a Si dangling bond (backed by three O) near the interface of SiO2 on Si(110) (4.3 Å into the amorphous SiO2 from interface 2, total charge 0, reaction: Si• + NH3 → Si-NH2 + H) was studied in r2SCAN+rVV10 (remark: one path at one site in one model; the bonds that change differ from those named; not checked against measurements), where its energy of the transition state with respect to the neutral dangling bond plus free NH$_3$ equals -0.16 eV and its E$_{FS}$ relative to neutral DB + NH$_3$(g) equals -0.41 eV.
a Ge3≡Ge• dangling bond near the GeO$_2$/Ge(001) interface (1.5 Å into the Ge from interface 2, total charge 0, reaction: Ge• + NH3 → Ge-NH2 + H) was studied in RPBE (remark: one path at one site in one model; the bonds that change differ from those named; the released atom ends up bonded, not free; not checked against measurements), where its energy of the transition state with respect to the neutral dangling bond plus free NH$_3$ equals 2.28 eV.
a Si dangling bond (backed by three Si) near the interface of Al2O3 on Si(001) (0.5 Å into the Si from interface 2, the lower (001) face of Si against Al2O3, total charge 0, reaction: Si• + NH3 → Si-NH2 + H) was studied in LC-ωPBE (remark: one path at one site in one model; the bonds that change differ from those named; not checked against measurements), where its energy of the transition state with respect to the neutral dangling bond plus free NH$_3$ equals 0.80 eV.